Calculations on TlNbO4 (P2/c) with r²SCAN (remark: without LO-TO splitting) yield an ω_max(Γ) of 775 cm-1. With SevenNet-0 (machine-learned potential), we obtain for Lu2InGe (Amm2) a lowest optical phonon frequency at Γ (imaginary shown as negative) of 43.90 cm-1. With HSE, we obtain for MgCdGe2As4 (I-4) (remark: doubtful: it includes the strain energy of another functional's geometry) a ΔEf of -0.3 eV atom⁻¹. With HSE06+BSE, we obtain for Al2B3N5 (R3m) ((0001) biaxial strain, ε∥ = -2.25%, ε⊥ = 0) a 589 nm refractive index with excitonic contributions included of 2.132. Calculations on Mg4HgZnO6 (P-3m1) with GGA-PBEsol (remark: without LO-TO splitting) yield an ω_max(Γ) of 629 cm-1. Calculations on SrCdIn (C2/m) with r²SCAN yield an electronic density of states near the Fermi level (within about 0.2 eV) of 0.424 states/eV per atom, a ħω_p (directional average) of 3.596 eV and a directionally averaged resistivity–mean free path product of 24.03 10⁻¹⁶ Ω m². With HSE, we obtain for CdHgZn2Se4 (P-42m) (+4.5% shear strain between [110] and [001]) a lowest optical phonon frequency at Γ (imaginary shown as negative) of 34.96 cm-1. With r²SCAN, we obtain for WCo2Al3 (P4/mmm) a ρ of 8.445 g/cm3, a mean nearest-neighbor separation of 2.487 Å, an a-axis length of 2.788 Å, a lattice constant c of 9.677 Å and a mean bond length between the W site and its 8 nearest neighbours of 2.791 Å. With AM05, we obtain for RbNaCdSnCl6 (R3) a direction-averaged hole mass mh (harmonic mean) of 1.143 m_0. With GGA-PBEsol, we obtain for MgZnBe2Se4 (I-4) a me* of 0.25 m_0. With PET-MAD-S 1.6 (machine-learned potential), we obtain for CdGe3C2 (P3m1) (at 5 gigapascals) a mean atomic volume of 16 Å³ per atom. Calculations on KNa2Ag3SbP (R3m) with r2SCAN+D4 yield a me* of 0.26 m_0. With r2SCAN+D3(BJ)-ATM, we obtain for Sr4SbBr5 (C2/m) a mean electronic dielectric constant ε∞ of 3.689 and a mean long-wavelength refractive index of 1.921. Calculations on Au2AsPSe8 (P1) with PET-MAD-S 1.6+D3(BJ) (machine-learned potential) (remark: without LO-TO splitting) yield an ω_max(Γ) of 454 cm-1. With PET-OMat-S (machine-learned potential), we obtain for MgTl2SiSe4 (I-42m) a ΔEf of -0.7 eV atom⁻¹. With PET-OMat-S (machine-learned potential), we obtain for PdPt3Ag (C2/c) a shear modulus (VRH average) of 45.07 GPa, a Hill-averaged Young's modulus of 125.3 GPa, a Poisson's ratio (Voigt–Reuss–Hill average) of 0.390, a longitudinal sound velocity vl (polycrystalline) of 3.864 km/s, a polycrystalline transverse sound velocity of 1.640 km/s and an elastic Debye temperature θD of 219.8 K.